{"formula": "CaMg5Se6", "sg": "C2/m", "xc": "r2SCAN", "highest longitudinal-optic (LO) polar mode frequency [cm^-1]": 323}
{"formula": "Ag2SiSe3", "sg": "Cmc21", "xc": "r2SCAN and r2SCAN+rVV10", "highest longitudinal-optic (LO) polar mode frequency [cm^-1]": 472}
{"formula": "CGGG garnet", "xc": "r2SCAN", "highest longitudinal-optic (LO) polar mode frequency [cm^-1]": 800}
{"formula": "ZnInGaSeS3", "sg": "P1", "xc": "r2SCAN", "highest longitudinal-optic (LO) polar mode frequency [cm^-1]": 369}